Calculated properties

[LDA] (100)-oriented tetragonal CaCuBi surface (P4/nmm), slab thickness = 11.3 Å: work function = 3.12 eV
[PBEsol] cubic yttrium hexaboride (Pm-3m), rhenium substituting for yttrium, site fraction 1/8: density of states within about 0.4 eV of the Fermi level = 0.130 states/eV per atom
[PBEsol] Li2ZrF6 (P-31m), (11-20) surface, 5.0 Å film: electron affinity = 2.14 eV
[PBEsol] monoclinic CdSn5Te5S (Cm): volume = 29.6 Å³ per atom